Calculated properties

formula & space group & case & method & remark & result & measured \\
\hline
a-SiO2 (4.1 OH/nm²) & - & reaction Hhfac → hfac* + H* (by O-H scission, opening one of the surface's Si-O bonds; Hhfac = hexafluoroacetylacetone (enol)), 10 Pa gas pressure, 1.45 nm² cell & transition-state theory on r²SCAN+rVV10 & this method missed its lab check on sticking probabilities; one patch of a glass that a learned potential made; the product can fall back, so it assumes a further step that takes 1 s; the slab has a lower form; with estimated vibrations & log10 of the net rate per site in s⁻¹ at 150 °C, for this reaction in the absence of competing ones -12.0; log10 of the net rate per site in s⁻¹ at 250 °C, for this reaction in the absence of competing ones -12.9; log10 of the net rate per site in s⁻¹ at 350 °C, for this reaction in the absence of competing ones -13.5; log10 of the net rate per site in s⁻¹ at 450 °C, for this reaction in the absence of competing ones -13.9 & - \\
reaction WO2(OH)-OWO2OH + CH3COOH (aq, W-O cleavage, WO3 cluster model) & - & 3 additional explicit water molecules, 1 M etchant, pathway in which the metal first binds the incoming group & LC-ωPBE-D3(BJ)/SMD//B3LYP-D4 & this method missed its lab check; the change with temperature is unreliable; rough, as its top isn't a saddle; the metal has fewer neighbors than in many solids, so may react far more easily than its film; the metal may hold too few waters; ωB97M-V's barriers on metals are below measured ones; forms with a further bridge, which can be much lower, were left out & decadic logarithm of the Eyring–Polanyi rate per bond in s⁻¹ at 80 °C with etchant at 1 mol dm⁻³ 4.9 & - \\
amorphous InGaZnO4 (cooled at 270 K/ps) & - & O atom (bonded to 1 In, 1 Ga and 1 Zn at 1.91 to 2.05 Å), defect-free, quenched sample 8 & r²SCAN with semicore states & such values missed their lab check; a learned potential made the glass & C_Q (e²qQ/h) of ¹⁷O 4.96 MHz & - \\
gaseous MoCp2(OMe) & - & name: bis(cyclopentadienyl)(methoxo)molybdenum & PBE0-D3(BJ)//ωB97X-D3(BJ) & not checked against measurements & vertical ionization potential 6.00 eV; adiabatic ionization energy 5.50 eV; vertical EA 0.40 eV; adiabatic electron affinity (AEA) 0.77 eV; vertical detachment energy of the anion 0.97 eV & - \\
amorphous In-Ga-Zn-O (In:Ga:Zn = 3:1:1) & - & O atom (bonded to 2 In and 2 Zn; 2.68 Å from the defect) at an O vacancy holding two H (charge +2; as one H on metal and a hydroxyl; the missing O was bonded to 1 In and 3 Zn; nearest metals In at 2.0 Å, Zn at 2.1 Å, Zn at 2.3 Å, Zn at 2.8 Å and Zn at 3.1 Å) & HSE06 on r²SCAN geometries & such values missed their lab check; a learned potential made the glass & C_Q (e²qQ/h) of ¹⁷O 5.27 MHz & - \\
Sr in place of Hf at the 180° domain wall on (100) in polar orthorhombic (Pca21) Hf0.5Zr0.5O2 & - & with the tetragonal pattern reversed and the polar layers in register, cations ordered in planes that alternate along c, charge -2, defect at (0, 0, 0) of the non-polar parent's cell, one defect per 51 Å² of wall, wall moving with oxygen crossing the cation plane & PBEsol on r²SCAN+rVV10 geometries & not checked against measurements & clean-wall barrier for an equal wall area 0.116 eV & - \\
SiI4 adsorbed on the clean Rh(111) surface & - & coverage 1.01 per nm², reacted: split into SiI (on Rh) and 3 × I (on Rh), 3 I-Si bonds opened & r²SCAN+rVV10 & - & shortest bond length between an I atom of the adsorbate and an Rh atom of the surface 2.64 Å; shortest bond length between an Si atom of the adsorbate and an Rh atom of the surface 2.27 Å & - \\
Ru(tmm)(CO)2 adsorbed on Ru(10-11) & - & tmm: trimethylenemethane & rev-vdW-DF2 & - & shortest adsorbate-surface Ru-Ru bond length 2.62 Å; closest C(ads)–Ru(surf) contact 2.04 Å; closest O(ads)–Ru(surf) contact 2.25 Å; d_max(C-C) within the adsorbate 1.47 Å; max. Ru-C bond length (adsorbate) 2.38 Å; ruthenium–hydrogen bond length in the adsorbate 2.00 Å & - \\
Al3 Zr1 & #139 & Zr-on-Al antisite, D0_23 structure, Wyckoff multiplicity 4, site symmetry 4mm & RPBE + dilute-defect thermodynamics & not checked against measurements & apparent defect formation energy at 300 °C, stoichiometric composition 1.43 eV; E_f^eff (300 °C, 0.2 at.% excess Al) 3.28 eV; E_f^eff (300 °C, 0.2 at.% excess Zr) 0.00 eV & - \\
gas-phase dissociative ionization e⁻ + AlMe2(NH2) → AlMe(NH2)⁺ + CH3 + 2 e⁻ & - & - & CCSD(T)//ωB97X-D3(BJ) & not checked against measurements & thermochemical threshold Eth(0 K) 9.99 eV & - \\
reactant complex of the gas-phase protolysis Cu(acac)2 + N2H4 → Cu(NH2NH)(acac) + Hacac & - & doublet; Hacac: acetylacetone (enol), acac: acetylacetonate & ωB97X-D3(BJ) & - & r_H–O (bond formed during the reaction) 2.33 Å; Mayer bond order (MBO) of the H–O bond created during the reaction 0.00 & - \\
Cu(650) & #225 & miscut from (110), without reconstruction & DFT (PBEsol) & not checked against measurements & E_surf 1.93 J/m² & Cu (Fm-3m): mean surface energy = 1.67 J/m² \\